First-principles data

With SevenNet-0 (machine-learned potential), we obtain for HgMgBi in P4/nmm, No. 129 a bulk modulus K of 38 GPa.